According to r2SCAN, an O atom (bonded to 2 In and 2 Zn; 2.70 Å from the defect) at an O vacancy with one H 3.9 Å away (charge -1; as H on metal; the missing O was bonded to 2 In and 1 Ga; the metals nearest to the vacant site are In at 1.6 Å, In at 2.0 Å, In at 2.9 Å, In at 3.5 Å and Ga at 3.5 Å) in a-InGaZnO4 (low density, 5.24 g/cc) (remark: not checked against measurements; a learned potential made the glass; metals trap two of the electrons, and in HSE06 such forms are almost never as stable as charge +1; without the cell's charged background, about 0.2 eV higher per unit of positive charge; with the core hole its sign may differ) has an initial-state O 1s core-level shift (CLS) from the mean O binding energy in the defect-free film of -0.11 eV and an initial-state contribution to the O 1s binding energy shift, referenced to the same atom with no defect present of 0.13 eV.
At the r2SCAN level, an O atom (bonded to 3 In and 1 Zn; 3.44 Å from the defect) at interstitial H (charge +1; as a hydroxyl; nearest metals In at 2.6 Å, In at 2.7 Å, In at 2.8 Å, In at 2.9 Å and In at 3.0 Å) in amorphous In-Zn oxide (In:Zn = 5:1) (remark: not checked against measurements; a learned potential made the glass; without the cell's charged background, about 0.2 eV higher per unit of positive charge; with the core hole its sign may differ) shows an initial-state O 1s core-level shift (CLS) from the mean O binding energy in the defect-free film of -0.20 eV and an initial-state contribution to the O 1s binding energy shift, referenced to the same atom with no defect present of 0.04 eV.
According to r2SCAN, an O atom (bonded to 3 In; 2.65 Å from the defect) at an O vacancy holding one H (charge +1; as H on metal; the missing O was bonded to 4 In; nearest metals In at 1.9 Å, In at 2.4 Å, In at 2.4 Å, In at 2.8 Å and Zn at 3.5 Å) in amorphous In-Zn mixed oxide with a molar In-to-Zn ratio of 2:1 (remark: not checked against measurements; a learned potential made the glass; without the cell's charged background, about 0.2 eV higher per unit of positive charge; with the core hole its sign may differ) has an initial-state O 1s core-level shift (CLS) from the mean O binding energy in the defect-free film of -0.51 eV and an initial-state contribution to the O 1s binding energy shift, referenced to the same atom with no defect present of 0.32 eV.
According to r2SCAN, an O atom (bonded to 2 In and 1 Ga; 3.20 Å from the defect) at interstitial H (charge +1; as a hydroxyl; nearest metals In at 2.5 Å, In at 2.6 Å, In at 2.8 Å, Ga at 2.9 Å and In at 3.0 Å) in amorphous In-Ga mixed oxide with a molar In-to-Ga ratio of 2:1 (remark: not checked against measurements; a learned potential made the glass; includes a lasting rearrangement of the glass; without the cell's charged background, about 0.2 eV higher per unit of positive charge; with the core hole its sign may differ) has an initial-state O 1s core-level shift (CLS) from the mean O binding energy in the defect-free film of -0.46 eV and an initial-state contribution to the O 1s binding energy shift, referenced to the same atom with no defect present of 0.08 eV.